{"compound": "Cu", "space_group": "Fm-3m", "system": "ordered alloy with Sc on 1 of 16 Cu sites, neutral Cu15Sc cell of symmetry Im-3m", "method": "RPBE", "mean lattice constant a (of the host's cell) [Å]": 3.733}